* (001) GaIrY surface [Pnma], 15.4 Å thick: DFT (r2SCAN) work function φ 2.9 eV
* CoPt$_{3}$ [I4/mmm], Ir$_\text{Co}$ defect, 1-in-8 replacement: hybrid DFT (HSE06) density of states within about 0.4 eV of the Fermi energy 0.604 states/eV per atom, spin polarisation in the vicinity of the Fermi level -32.65 %, total magnetization of the cell 26.85 Bohr magnetons, highest spin moment of any atom 2.474 Bohr magnetons
* Au2GaSb [I-42d]: PET-OMat-S (machine-learned potential) formation energy from the elements -0.1 eV per atom
* PbMn2Br6, I substituting for Br (next to 3 Mn) in a sheet, 1 in 18: DFT (r2SCAN) total magnetization of the cell 30 Bohr magnetons, highest spin moment of any atom 4.627 Bohr magnetons
* (100) Cr$_{2}$MnV surface [I4/mmm], 6.0 Å thick: DFT (PBEsol) (remark: doubtful) average nearest-neighbor distance 2.396 angstrom, film thickness (nucleus to nucleus) 4.037 angstrom, minimum nearest-neighbour distance 2.336 angstrom
* Al3B2As5 [Imm2], (100) surface, 7.4 Å film: hybrid DFT (HSE06) average nearest-neighbor distance 2.183 angstrom, film thickness (nucleus to nucleus) 6.041 angstrom, minimum nearest-neighbour distance 2.034 angstrom
* FNiO$_{2}$ [C222$_{1}$], v$_\text{Ni}^{×}$ defect, 32 atoms/cell: DFT (r2SCAN) density of states within about 0.4 eV of the Fermi energy 0.159 states/eV per atom, spin polarisation in the vicinity of the Fermi level 85.40 %, total magnetization of the cell 4 Bohr magnetons, highest spin moment of any atom 1.308 Bohr magnetons
* (110) FeMgSc$_{2}$ surface [P4/mmm], 4.4 Å thick: DFT (PBEsol) net spin moment 0.1 μB/atom
* Al2BPAs2 [P3m1], (11-20) surface, 7.5 Å film: DFT (PBEsol) surface energy per unit area 0.5 J m⁻²
* AgO$_{7}$ScV$_{2}$ [C2], W$_\text{V}$ defect, 1-in-6 replacement: DFT (PBEsol) (remark: doubtful) theoretical widest DOS gap near the Fermi level E$_{F}$ 1.769 eV
* Co$_{2}$Ge$_{2}$Y [P4/nmm]: DFT (r2SCAN) formation energy from the elements -0.5 eV per atom
* Si$_{2}$Ta$_{2}$W [P4/mbm]: MS1 density of states within about 0.4 eV of the Fermi energy 0.540 states/eV per atom
* CaPd$_{5}$Sc$_{4}$ [P4/mmm]: PET-MAD-S 1.6 (machine-learned potential) wavenumber of the lowest-lying optical phonon at the Brillouin zone centre (negative if imaginary) 39.76 cm⁻¹
* Si$_{6}$Ta$_{5}$V$_{5}$ [Amm2], Va$_\text{Ta}^{×}$ defect (next to 5 Si, 6 Ta and 4 V), 32 atoms/cell: hybrid DFT (HSE06) density of states within about 0.4 eV of the Fermi energy 0.436 states/eV per atom
* Ag$_{4}$CuIn [Amm2]: DFT (r2SCAN) formation energy from the elements 0.1 eV per atom
* HfO$_{4}$V [C2/m]: DFT (r2SCAN) highest spin moment of any atom 0.796 Bohr magnetons